First-principles data

Within r2SCAN+D3(BJ), InGaAl2Sb4 [P1] (P1 order with 58% unlike pairs) (remark: doubtful: it includes the strain energy of another functional's geometry) is found to have an E_form of -0.2 eV per atom.